Computed values

SrAuP (I-4m2), neutral P-on-Au antisite, 30-atom cell
functional: HSE06
DOS within ~0.4 eV of EF: 0.147 states/eV per atom

tetragonal Al3Ru2 (110) surface (I4/mmm), film 6.5 angstroms in thickness
functional: r²SCAN
average nearest-neighbor distance: 2.526 Å
distance between the top and bottom atomic planes of the slab: 4.510 Å
shortest interatomic distance d_min: 2.487 Å

tetragonal GaNi6Ta (P4/mmm), W_Ta, substitution level 1/4
functional: r²SCAN
substitution energy: 1.33 eV

Sc3Au2Cu (P4/mmm), (110) surface, 9.4 Å film
functional: HSE06
work function φ: 3.70 eV

monoclinic Al2CaO4 (P21/m), Pt_Al (site 2 of 2), 6.25% Pt doping
functional: PBEsol
net magnetic moment of the simulation cell (spin only): 1 μ_B
largest on-site spin moment: 0.507 μ_B

tetragonal GaNiZn (P42/mmc)
functional: LAK
E_form: -0.25 eV per atom

hexagonal C8Cs (10-10) surface (P6/mmm), film 17.2 angstroms in thickness
functional: rSCAN
remark: doubtful: it includes the strain energy of another functional's geometry
surface energy: 2.49 J m-2

B19 WIr (Pmma), (001) surface, 19.2 Å film
functional: r2SCAN+rVV10
DOS within ~0.2 eV of EF: 0.701 states/eV per atom

ZrIrAs (P31m), Ge substituting for As (next to 3 Ir and 6 Zr), 1 in 9
functional: LDA
remark: doubtful: it includes the strain energy of another functional's geometry
substitution energy: -0.10 eV

Ba3In2Bi3Sb (Cm)
functional: PBEsol
E_form: -0.69 eV per atom

GeO (Pca21)
functional: rev-vdW-DF2
V/N: 16.4 Å³/atom

trigonal HfS2Se2Ta (P3m1), neutral V_Se (next to 3 Hf), 24-site supercell
functional: rVV10
DOS within ~0.4 eV of EF: 0.545 states/eV per atom

Hf3Rh2In3 (P31m), neutral In vacancy, 48-atom cell, from the pure elements
functional: PBEsol
defect formation energy: 2.30 eV

orthorhombic Sc6SiZn5 (010) surface (Cmmm), film 7.0 angstroms in thickness
functional: HSE06
calculated band gap: 0.00 eV

hexagonal B4FeTa (11-20) surface (P6/mmm), film 9.3 angstroms in thickness
functional: PBEsol
DOS within ~0.2 eV of EF: 0.510 states/eV per atom

RbCrSe2 (R3m)
functional: SCAN+rVV10
net spin moment: 0.75 μB/atom

trigonal CuHfSn (P31m), Zn_Cu, substitution level 1/9
functional: HSE06
DOS within ~0.4 eV of EF: 0.355 states/eV per atom

monoclinic LaNi4O10Y3 (Pm)
functional: PBEsol
E_form: -2.39 eV per atom

orthorhombic FeNi5Pd2 (Pbam)
functional: r²SCAN
DOS within ~0.4 eV of EF: 0.873 states/eV per atom
spin polarization near the Fermi level: -68.40 %
largest on-site spin moment: 3.316 μ_B

triclinic C7Hf5Ta2 (P-1), neutral Hf_Ta, 28-atom simulation cell, with respect to the elemental phases
functional: HSE06
remark: doubtful: it includes the strain energy of another functional's geometry
defect formation energy: -0.51 eV

orthorhombic Co5MnNi4 (Pmmm)
functional: MEAM (force field)
G_Hill: 85.93 GPa
Hill Young's modulus EH: 225.3 GPa
highest Γ-point phonon frequency of the simulation cell: 307.3 cm-1
Poisson's ratio νH in the Hill approximation: 0.311
vL (polycrystal): 5.982 km s⁻¹
aggregate shear-wave velocity VS: 3.135 km s⁻¹

trigonal MoN4Nb2Zr (P3m1), neutral V_N (next to 3 Mo and 3 Nb), 32-site supercell
functional: HSE06
DOS within ~0.4 eV of EF: 0.325 states/eV per atom

Co2Hf2In, (100) slab, ca. 7 Å thick, in the ordered crystal's own setting
functional: PBEsol
lattice parameter a: 3.206 Å
cell length b: 7.093 Å
average nearest-neighbor distance: 2.553 Å
distance between the outermost atomic planes: 5.580 Å

scheelite-type CaMoO4 (I41/a), (001) surface, 11.3 Å film
functional: LAK
remark: doubtful: it includes the strain energy of another functional's geometry
surface energy: 0.63 J m-2